Calculated properties

Crystal	Symmetry	Theory	Remark	E_form [eV atom⁻¹]
NiRhCo8	P4/m	r2SCAN+rVV10	-	0.00
La₂LuO₆Sc	P2₁/c	WC	doubtful: it includes the strain energy of another functional's geometry	-3.76
AsIn₄PSb₂	Pmm2	LDA	doubtful: it includes the strain energy of another functional's geometry	-0.11
HfInIr₂	Fm3̄m	HSE06	doubtful: it includes the strain energy of another functional's geometry	-0.77
BaPdAu2	R-3m	PBEsol	-	-0.49
CuMgSi	P4/nmm	r²SCAN	-	-0.16
LiRuF6	R-3	LDA	doubtful: it relaxed to a cell whose proportions differ from the given one's by over 8%	-2.31
Au₃SSe₃Ta	R3m	PBEsol	-	-0.31